Computed values

cubic ScTiMo$_{4}$ (F$\bar{4}$3m), using the ScHfMo$_{4}$ cell parameters by DFT (PBEsol) -> resistivity ρ at 300 K 19.3 μΩ·cm
trigonal TaTiC (P31m) by DFT (PBEsol) -> resistivity ρ at 300 K 92.9 μΩ·cm
orthorhombic SrAlSi (Cmcm), using the CaAlSi cell parameters by DFT (PBEsol) -> resistivity ρ at 300 K 29.3 μΩ·cm
RuCoAl2 (Fm-3m) by r2SCAN meta-GGA -> resistivity ρ at 300 K 3.4 μΩ·cm
tetragonal Sc$_{2}$Zr$_{2}$Cu (I4/mmm) by DFT (PBEsol) -> resistivity ρ at 300 K 81.5 μΩ·cm
monoclinic ZrVC (C2/m), using the ZrTiC cell parameters by r2SCAN meta-GGA -> resistivity ρ at 300 K 86.5 μΩ·cm
tetragonal Co$_{2}$PdSi$_{2}$ (P4/mbm) by r2SCAN meta-GGA -> resistivity ρ at 300 K 17.6 μΩ·cm
tetragonal SrZnPd$_{2}$Ga (I$\bar{4}$m2) by r2SCAN meta-GGA -> resistivity ρ at 300 K 14.8 μΩ·cm
orthorhombic VMoN (Imma) by r2SCAN meta-GGA -> resistivity ρ at 300 K 39.6 μΩ·cm
tetragonal Ti$_{5}$Zn (P4/mmm) by DFT (PBEsol) -> resistivity ρ at 300 K 76.6 μΩ·cm
Mg4Rh3Ir (R-3m) by DFT (PBEsol) -> resistivity ρ at 300 K 7.7 μΩ·cm
BaSc3Al8 (P3m1) by r2SCAN meta-GGA -> resistivity ρ at 300 K 45.4 μΩ·cm